Calculations on the (101) surface plane of Ag4MgPd5 in P4/mmm (t_film = 12.3 Å) with DFT-PBEsol (remark: doubtful) yield a work function of 4.57 eV.

With AM05, we obtain for the (110) surface plane of BiNbZr2 in P4/mmm (t_film = 10.4 Å) a work function of 3.73 eV.

With DFT-r2SCAN, we obtain for the (110) surface plane of CoMoNb2 in Fm-3m (t_film = 6.6 Å) (remark: doubtful) a work function of 4.52 eV.

Calculations on the (10-10) surface plane of NiPt5 in P-62m (t_film = 4.1 Å) with DFT-PBEsol yield a work function of 5.35 eV.